Calculated properties

Mn2CuAu9 [P4/mmm] | DFT (r2SCAN) | DOS(E_F): 0.35 per eV per atom
Sr2Pd2Sn3 [C2/m] | DFT (r2SCAN) | DOS(E_F): 0.48 per eV per atom
YNiZnGe2 [I-4m2] | DFT (r2SCAN) | DOS(E_F): 0.22 per eV per atom
Y3Ni2Zn [P4/mmm] | DFT (r2SCAN) | DOS(E_F): 0.69 per eV per atom
LaYZr2 [P4mm] | DFT (r2SCAN) | DOS(E_F): 1.04 per eV per atom
Y4InTe2Se [P2/m] | r²SCAN+rVV10 | DOS(E_F): 0.42 per eV per atom
Ba4Zn3 [R-3m] | DFT (r2SCAN) | DOS(E_F): 0.98 per eV per atom
Sc5AsSe4 [Immm] | DFT (r2SCAN) | DOS(E_F): 0.54 per eV per atom
CrAg3Au12 [P4/mmm] | DFT (r2SCAN) | DOS(E_F): 0.29 per eV per atom
Sr13Al14 [C2/m] | DFT (r2SCAN) | DOS(E_F): 0.40 per eV per atom
Ag5As [Cm] | DFT (r2SCAN) | DOS(E_F): 0.25 per eV per atom
CsPuVS4 [P2_1/m] | r²SCAN+rVV10 | DOS(E_F): 0.32 per eV per atom